MACE-MPA-0 (machine-learned potential) gives Au2AgSn (Amm2) (+4.5% uniaxial strain along [001]) an average volume per atom of 19.7 Å³ per atom.

PET-OMat-S+D3(BJ) (machine-learned potential) predicts that ordered HgS0.5Se0.25Te0.25 (P3m1) (P3m1 order with 30% unlike pairs) has an average volume per atom of 29.0 Å³ per atom.